GGA-PBE run on double perovskite La2CrFeO6 (R-3), [0001] axis strained uniaxially by -3% (remark: not the ground state) finished: cell parameter a = 5.655 Å, c = 12.99 Å, mass per unit volume = 6.668 g/cm3, average nearest-neighbour interatomic distance = 2.070 Å, shortest center-to-vertex distance in the Fe coordination polyhedron = 2.025 Å, longest Fe–neighbour distance in the first coordination sphere = 2.025 Å
MACE-MPA-0 (machine-learned potential) run on AgCuAl (Imm2) (remark: doubtful) finished: G_Hill = 22.52 GPa, VRH-averaged elastic modulus E = 62.76 GPa, elastic constant C11 = 99.11 GPa, elastic constant C12 = 96.22 GPa, elastic constant C13 = 94.19 GPa, elastic constant C33 = 128.7 GPa
revPBE run on TaVCN (P4/mmm) finished: electronic DOS in a window of about ±0.2 eV centered on the Fermi energy = 0.659 states/eV per atom, mean Fermi speed = 4.601 10⁵ m/s, spin polarization near EF = 31.83 %, largest local magnetic moment (spin contribution) = 0.645 μB
DFT-LDA run on Ta2VC3 (Immm) finished: electronic DOS in a window of about ±0.2 eV centered on the Fermi energy = 0.445 states/eV per atom
PBE+D3 run on rock-salt CsCl (Fm-3m) (remark: doubtful) finished: direction-averaged hole mass mh (harmonic mean) = 1.997 m0
GGA-PBE run on PbGeSSe (R3m) finished: me* = 0.23 m0
PET-MAD-S 1.6 (machine-learned potential) run on scheelite-type ZrGeO4, +2.4% equibiaxial strain in (110), other strain components zero finished: energy difference ΔE with respect to the unstrained lattice = 17.45 meV/atom, mean in-plane stress σ∥ (positive = tensile) = 10.48 GPa
GGA-PBEsol run on NaLiNb2O6 (R3), +2% biaxial strain in the (0001) plane finished: volume per atom = 11.7 A^3/atom